Simulation summary

According to r2SCAN, an O vacancy near the interface of SiO2-on-Si(001) (structure model 3) (0.4 Å deep in the a-SiO2 layer measured from interface 1, bonded to 2 Si) (remark: one site in one model; one charge is only metastable; the same calculation in HSE06 missed its lab check) has an energy of the +2/0 charge transition level above the valence-band maximum of silicon of -1.34 eV and an energy of the +1/0 charge transition level above the valence-band maximum of silicon of -2.68 eV.